## AcAg(SeO3)2 (R-3)
r2SCAN shifted to the HSE06 gap results
long-wavelength refractive index: 1.87
high-frequency dielectric constant: 3.50
real part of the complex refractive index at 589 nm: 1.90
long-wavelength birefringence: 0.130
optical birefringence at 589 nm: 0.139
Abbe number V_d: 39

## bismuth molybdenum fluoride (BiMoF6) (R-3)
r2SCAN+U shifted to the HSE06 gap results
long-wavelength refractive index: 1.69
high-frequency dielectric constant: 2.85
real part of the complex refractive index at 589 nm: 1.72
long-wavelength birefringence: 0.023
optical birefringence at 589 nm: 0.025
Abbe number V_d: 28